r2SCAN+rVV10 predicts that a Cl atom (bonded to Ir of the surface) of reacted TaCl5 (split into Cl4Ta (on Ir and O) and Cl (on Ir)) on Ir(111), with a quarter layer of O in fcc hollows (2×2) (coverage 0.98 per nm²) (remark: other products may be lower) has a length of the Cl-Ir bond to the substrate of 2.29 Å and a height h above the top non-H atom of the adsorbate-free slab of 1.1 Å.